ordered PbCdS₁.₅Se₀.₅ in R-3m, No. 166 by GGA-PBEsol => mh* (harmonic average over directions) 0.451 m_0, Voigt–Reuss–Hill shear modulus 28.67 GPa, Young's modulus (Voigt–Reuss–Hill average) 75.50 GPa, elastic stiffness constant C11 101.5 GPa, elastic stiffness constant C12 50.22 GPa
CaAgF₄ in I4/mcm, No. 140 by HSE => electronic density of states near the Fermi level (within about 0.4 eV) 0.427 states/eV per atom
Ti₆AlSb₂ in P-62m, No. 189, in the unit cell of Ti₆SnSb₂ by r²SCAN => electronic density of states near the Fermi level (within about 0.2 eV) 0.461 states/eV per atom
Sc₂MoZn₅ in I4mm, No. 107 by r²SCAN => mean atomic volume 16 Å^3/atom
Ru₃As₁₀P₂ in P-1, No. 2 by GGA-PBEsol => bulk modulus K 127 GPa
ZnTe (zinc telluride) in P4₂/mnm, No. 136 by GGA-PBEsol => softest optical mode frequency at q = 0 (negative if unstable) 12.23 1/cm
ordered Ba₀.₅Sr₀.₅PtGe₃ in Amm2, No. 38 by r²SCAN => mean atomic volume 21 Å^3/atom
β-zirconium monosilicide in Cmcm, No. 63, +3% biaxial (010) strain at constant perpendicular cell length by MACE-MPA-0 (machine-learned potential) => energy difference ΔE with respect to the unstrained lattice 33.62 meV atom⁻¹, mean in-plane stress σ∥ (positive = tensile) 9.322 GPa
ordered Hg₀.₂₅Cd₀.₇₅S₀.₅Te₀.₅ in P3m1, No. 156 by SevenNet-l3i5 (machine-learned potential) => bulk modulus K 40 GPa
InGa₂P₂Sb in Imm2, No. 44, under uniaxial strain of -1.5% in the [010] direction by r²SCAN => mean atomic volume 24 Å^3/atom
ordered ZnSe₀.₂₅S₀.₅Te₀.₂₅ in I-4, No. 82, biaxially strained by -2% in the (100) plane by Stillinger-Weber (force field) => mean atomic volume 22 Å^3/atom
SnCdSe₂ in P6₃mc, No. 186 by vdW-DF2 => calculated band gap 0.7 eV
Ba₃Al₂MoO₉ in P-3m1, No. 164 by r²SCAN => average ε∞ 4.694, direction-averaged n(0) 2.167, extraordinary minus ordinary refractive index -0.006
CsKRbBiF₆ in R3, No. 146 by r²SCAN => average ε∞ 2.224, direction-averaged n(0) 1.491, extraordinary minus ordinary refractive index -0.015
ordered MgHf₀.₅Zr₀.₅N₂ in P2/m, No. 10 by r²SCAN (remark: doubtful) => me* 0.37 m_0
LaAu₄Zn in F-43m, No. 216 by GGA-PBEsol => bulk modulus K 118 GPa
HgZn₂SeTe₂ in P3m1, No. 156 by PET-MAD-S 1.6 (machine-learned potential) => ΔHf -0.5 eV/atom
Pb2MnI6 in P-31m by HISS => calculated band gap 3.4 eV
ordered SiSe₁.₅S₀.₅ in P2₁, No. 4 by MACE-MPA-0+D3(BJ) (machine-learned potential) => bulk modulus K 17 GPa
Pt₄Cu₃ in R3, No. 146 by r²SCAN => a-axis lattice constant 7.132 angstrom, unit-cell edge length c 6.597 angstrom, ρ_calc 16.64 g/cm³, average nearest-neighbor distance 2.664 angstrom
AuBS₂ in I-42d, No. 122 by GGA-PBEsol => mean atomic volume 16 Å^3/atom
ordered Hf₀.₅Zr₀.₅Rh₂ in F-43m, No. 216 by MACE-MPA-0 (machine-learned potential) => mean atomic volume 17 Å^3/atom
RbAsS₂ in Cc, No. 9 by Hartree-Fock => calculated band gap 8.6 eV
InGa₂N₃ in Imm2, No. 44, +2% biaxial (100) strain at constant perpendicular cell length by HSE => calculated band gap 1.6 eV
calcite-type gallium orthoborate by PET-MAD-S 1.6 (machine-learned potential) => average lattice thermal conductivity at 300 K 15.89 W/m-K, phonon thermal conductivity κph in the plane normal to c at 300 K 15.29 W/m-K, κph ∥ c at 300 K 17.09 W/m-K, orientation-averaged phonon thermal conductivity at 300 K for isotopically pure material 16.19 W/m-K
In2O3 in Pbcn, +1.5% uniaxial strain along [010], other dimensions held by CHGNet 0.3.0 (machine-learned potential) => energy difference ΔE with respect to the unstrained lattice 1.860 meV atom⁻¹, uniaxial tensile stress (negative in compression) 3.207 GPa
ordered Hg₀.₇₅Zn₀.₂₅Se₀.₂₅Te₀.₇₅ in Pmm2, No. 25, biaxially strained by +2.4% in the (001) plane by HISS => calculated band gap 0.6 eV
ordered Si₀.₅Ge₀.₂₅Sn₀.₂₅ in Fmm2, No. 42 by PBEsol on HSE06 bands+SOC => 300 K hole mobility μp, avg. over crystal directions 2729 cm² V⁻¹ s⁻¹
ScGaCu₂O₄ in P-3m1, No. 164, superlattice with 1/1 periodicity by rSCAN => calculated band gap 1.3 eV
Au₅InF₈ in I-4m2, No. 119 by vdW-DF2 => ΔHf -1.3 eV/atom
InScCu₂O₂Te₂ in P4mm, No. 99, at 5 GPa by GGA-PBEsol => softest optical mode frequency at q = 0 (negative if unstable) 57.84 1/cm
ordered Nb₀.₅Ta₀.₅Al in Cmmm, No. 65 by GGA-PBEsol => mean atomic volume 16 Å^3/atom